Calculated properties

Crystal; Space group; Case; Functional; Remark; E − E(Cm order, 30% unlike pairs) [meV atom⁻¹]
In2GaAl2BAs6; P1; Cm order with 50% unlike pairs; PBE0; doubtful: it includes the strain energy of another functional's geometry; -2.304